DFT results

compound; symmetry; functional; remark; highest zone-center phonon frequency [cm-1]
trigonal GaInSe2; P-3m1, No. 164; PBE+D3(BJ); without LO-TO splitting; 269
Li3Ga2AlO6; C2/m; DFT (LDA); without LO-TO splitting; 678